Simulation summary

Formula  Space group  Case  Method  Remark  Result
B4BiAsSb2  Amm2  +0.8% biaxial strain in the (001) plane  GW (G0W0 from HSE06)  -  calculated smallest direct gap 1.065 eV; median energy of the optical transitions 5.304 eV
TaNbAl6 intermetallic  Cmmm  -  PBEsol  -  volume 15.6 Å³/atom
LaHgPb intermetallic  P6_3mc  -  OFR2  -  density of states within about 0.2 eV of the Fermi level 0.573 states/eV per atom
Ni7PtAl4  Pm  -  HSE06  -  density of states within about 0.4 eV of the Fermi level 0.360 states/eV per atom
C4H8Cl2N8Zn  P21/c  -  HSE06+D3(BJ)  -  calculated smallest direct gap 5.918 eV
calcium scandate  Pnma  +3% uniaxial strain along [010]  PBEsol  -  calculated smallest direct gap 3.443 eV
MgCu2SnS4 (magnesium copper tin sulfide)  P-42m  -  LDA  doubtful  mean electron effective mass 0.28 m_e
CaInSn intermetallic  P6_3/mmc  at 0.5 GPa  PET-OMat-S (machine-learned potential)  -  volume 27.5 Å³/atom
Pb2SeTe  P4/mmm  -  MACE-MPA-0 (machine-learned potential)  -  volume 33.0 Å³/atom
VTi5C6 (vanadium titanium carbide)  C2/m  -  PET-MAD-S 1.6 (machine-learned potential)  -  bulk modulus 247 GPa
SnIn2Se4 (tin indium selenide)  R-3m  -  r²SCAN+rVV10  -  calculated band gap 0.00 eV
L12 TiCo3  Pm-3m  +2.4% uniaxial strain along [111]  SOGGA11  -  net magnetic moment 0.69 μB/atom
SiGe5N8  Pm  -  evGW0@r²SCAN  -  calculated band gap 4.84 eV
Zr2NiRu intermetallic  Pmc2_1  -  HSE06  -  volume 17.1 Å³/atom
Mo3Co3Cu intermetallic  R3m  at 16 GPa  PBEsol+DMFT  -  largest lasting moment of a d shell in the paramagnet 0.359 μB; largest instantaneous moment of a d shell 1.742 μB; mass enhancement of the quasiparticles 1.472
AlW7 intermetallic  P4/mmm  -  HSE03  -  density of states within about 0.2 eV of the Fermi level 0.437 states/eV per atom
CaAu2Se4 (calcium gold selenide)  I4_1/a  at 1 GPa  LDA  -  calculated smallest direct gap 0.392 eV
Ca2RuZnO6 (calcium ruthenium zinc oxide)  I4/m  -  PBEsol+SOC  -  calculated band gap 0.00 eV
Zr2CoSb (zirconium cobalt antimonide)  P2_1/m  -  PBEsol  without LO-TO splitting  highest zone-center phonon frequency 231 cm-1
Ca3HfRh8 intermetallic  P3m1  -  MS-B86bl  doubtful: it includes the strain energy of another functional's geometry  formation energy -0.39 eV/atom
BaGaCuS3 (barium gallium copper sulfide)  Cmcm  -  r²SCANh  -  calculated smallest direct gap 0.636 eV
indium bismuthide  P4/nmm  +1.5% biaxial strain in the (100) plane  MACE-MPA-0 (machine-learned potential)  -  lowest optical phonon at the zone centre (negative if imaginary) 32.83 cm⁻¹
NbCo3NiAg intermetallic  R3m  at 6 GPa  r2SCAN  -  change in volume -2.908 %
InGaMgO4 (indium gallium magnesium oxide)  R3m  +1.6% biaxial strain in the (0001) plane, other dimensions held  PBEsol  -  mean electron effective mass 0.23 m_e